Computed values

Within WC, Mg2In4SbAs (Cc) (remark: doubtful: the cell and its end members may not have kept one structure) is found to have a ΔH_mix relative to MgIn2Sb (Cm) and MgIn2As (Cm) of 2.168 meV/atom.
Within PET-OMat-S (machine-learned potential), monoclinic ordered MgIn2Sb0.75As0.25 (Cm, no. 8) (remark: doubtful: the cell and its end members may not have kept one structure) is found to have a ΔH_mix relative to MgIn2Sb (Cm) and MgIn2As (Cm) of 1.577 meV/atom.